Computed values

## rock-salt AgCl (Fm-3m), (001) surface, 11.2 Å film
r2SCAN results
E_vac − E_CBM: 4.20 eV
expt.: AgCl (Fm-3m): electron affinity 3 eV

## ordered Cd0.5Zn0.5O (Pmc2_1, No. 26), (010) surface, 6.0 Å thick
LDA results
E_vac − E_CBM: 5.43 eV

## 4H-SnS2, ultrathin sheet, 3-layer
HSE06@PBE results
E_vac − E_CBM: 5.12 eV
expt.: SnS2 (P-3m1): electron affinity 4.2 eV

## chalcostibite CuSbS2 (Pnma, No. 62), (010) surface, 9.6 Å thick
PBE+D3 results
E_vac − E_CBM: 4.32 eV
expt.: CuSbS2 (Pnma): electron affinity 3.43 eV (XPS)

## ordered MgI0.75Br1.25, substitutional S on the I site (S(I)) (site 2 of 3) in a sheet, doped with 11.1% sulfur
LDA results
E_vac − E_CBM: 6.21 eV

## ordered Ga0.5Al0.5N, (11-20) surface slab, around 8 angstroms thick, outermost gallium swapped out for boron
PBEsol results
E_vac − E_CBM: 3.25 eV

## karrooite (MgTi2O5) (Cmcm, No. 63), (001) surface, 5.0 Å thick
PBEsol results
E_vac − E_CBM: 3.23 eV

## Mg2ZnO3 (Immm, No. 71), (001) surface, 9.1 Å thick
PBEsol results
E_vac − E_CBM: 3.13 eV

## HfSSe (P3m1, No. 156), ultrathin sheet, 1L
HSE06@PBE results
E_vac − E_CBM: 4.66 eV

## ordered In0.75Ga0.25Se0.75S0.25 (Pm, No. 6), ultrathin sheet, 3-layer
PBE+D3(BJ) results
remark: doubtful
E_vac − E_CBM: 4.36 eV

## ordered Hf0.5Zr0.5O2, (010) surface slab, around 10 Å in thickness, indices relative to the ordered structure's axes
rSCAN results
E_vac − E_CBM: 3.66 eV

## ordered Cd0.5Hg0.5Te (R3m, No. 160), (11-20) surface, 9.4 Å thick
revTPSS results
E_vac − E_CBM: 4.05 eV

## ordered Sn0.5Si0.5O2 (P-42_1m, No. 113), (100) surface, 8.9 Å thick
PBEsol results
E_vac − E_CBM: 5.75 eV

## PbGeO4, (010) surface slab, t_film ≈ 10 Å, surface ∥ parent {110}_tet
PBE results
E_vac − E_CBM: 7.05 eV

## RbO (Immm, No. 71), (010) surface, 11.9 Å thick
PBEsol results
E_vac − E_CBM: 1.35 eV

## In2S3 (R-3c), (10-11) surface, 11.0 Å film
PBE results
E_vac − E_CBM: 5.44 eV